Ti3Sb(111) slab (space group Pm-3m), 7.1 Å film / rMS-RPBEl / N(E) within ~0.2 eV of EF: 1.316 states/eV per atom
AuRu2La5 (space group Fmmm), nickel substitutional on ruthenium, 1 in 8 / MACE-MPA-0 (machine-learned potential) / substitutional energy: 0.2 eV
Cd2Ge2PBi3 (space group C2) / PET-OMat-S (machine-learned potential) / cell volume per atom: 33 A^3/atom
Zr5Te4 (space group I4/m), titanium substitutional on zirconium (7-fold site), 1 in 15 / HSE06 / N(E) within ~0.4 eV of EF: 0.538 states/eV per atom
Ti6Al2C (space group Fm-3m), (111) surface, 14.1 Å film / HSE06 / magnetization M: 0.4 μB per atom
Sr5InGe2 (space group Fmmm), neutral In vacancy, 32-atom cell / r2SCAN+D3(BJ)-ATM / N(E) within ~0.4 eV of EF: 0.636 states/eV per atom
Zr4C3O (space group Cmmm), neutral H interstitial, 32-atom cell / r2SCAN / largest displacement magnitude among host-lattice atoms: 0.257 Å
Zn3PdY3Si2 (space group P-62m) / PBEsol / bulk modulus: 96 GPa
TiDyGe, (001)-oriented film, about 8 Å thick, with Sc for the outermost Dy / PBEsol / N(E) within ~0.2 eV of EF: 0.910 states/eV per atom / degree of spin polarisation around EF: -9.55 % / maximum spin magnetic moment on a single atom: 0.103 μB
AsP, germanium substitutional on arsenic in a sheet, 6.25% Ge / r2SCAN / E_vac − E_CBM: 4.8 eV
Rh5Fe4Mg(110) slab (space group P4/mmm), 6.3 Å film / r2SCAN / calculated band gap Eg: 0.0 eV
In3Ag8Sr3 (space group C2/m), neutral indium vacancy (next to 4 Ag and 4 In), 28-atom cell / HSE06 / N(E) within ~0.4 eV of EF: 0.396 states/eV per atom